Simulation summary

Q: What does r²SCAN+D3(BJ) give for Si substituting for Se (site 4 of 4) in 4H-NbSe2 (P-6m2) (12.5% Si) (remark: doubtful)?
A: The per-atom volume change ΔV/V<sub>0</sub> is -3.646 %.